Computed values

Formula, Space group, Functional, Result
YFeO3, P63/mmc, r2SCAN+U, principal component of the electric field gradient at the yttrium site 11.7 ×10²¹ V/m²; η of the EFG at Y 0.00; principal component of the electric field gradient at the iron site -10.7 ×10²¹ V/m²; η of the EFG at Fe 0.24
Ti8CoAu3, P4/mmm, r2SCAN, principal component of the electric field gradient at the cobalt site -1.28 ×10²¹ V/m²; η of the EFG at Co 0.00; magnitude of e²qQ/h at the Co site 13.0 MHz; max. NQR freq. (Co) 2.78 MHz
LaTaNbGe2, I-4m2, r2SCAN, principal component of the electric field gradient at the germanium site 9.13 ×10²¹ V/m²; η of the EFG at Ge 0.04; magnitude of e²qQ/h at the Ge site 43.3 MHz; max. NQR freq. (Ge) 7.21 MHz
Nb2Pd8Pt, C2/m, r2SCAN, principal component of the electric field gradient at the niobium site -0.79 ×10²¹ V/m²; η of the EFG at Nb 0.47; magnitude of e²qQ/h at the Nb site 6.12 MHz; max. NQR freq. (Nb) 1.00 MHz